formula	theory	convex hull distance ΔE_hull [meV atom⁻¹]	cohesion energy [eV per atom]	ρ [g/cc]	experiment
alpha-hexacelsian (BaAl₂Si₂O₈)	r2SCAN	0.0	6.45	3.28	BaAl2Si2O8 (celsian, C2/c): density = 3.37 g/cm³ (from specific gravity)